Computed values

We ran r²SCAN+rVV10 on t-KNbO3, 180° domain wall, (110) wall plane (in-plane strain η_1 = η_2 = -2% (Voigt), polar axis along 3) and found that its mean bond length of K (inside a domain) is 2.824 Å, its mean bond length of Nb (inside a domain) is 2.004 Å, its mean bond length of K (at the wall) is 2.823 Å, its mean bond length of Nb (at the wall) is 2.004 Å, its mean bond length of K (at the moving wall's transition state) is 2.824 Å and its mean bond length of Nb (at the moving wall's transition state) is 2.002 Å.